BaCaTiNbO6 in Pmmm / DFT-PBE (remark: doubtful: it includes the strain energy of another functional's geometry) / energy of mixing from Ba2TiNbO6 and Ca2TiNbO6 in the P4/mmm structure 8.112 meV/atom